Computed values

compound; space group; observed; theory; remark; computed band-gap energy [eV]
Dy₃ScS₆; #206; -; hybrid DFT (HSE06); 4f levels left out; 3.0
BaF₂ (barium fluoride); #189; BaF2 (Fm-3m): band gap 10.6 eV; hybrid DFT (HSE06); -; 8.4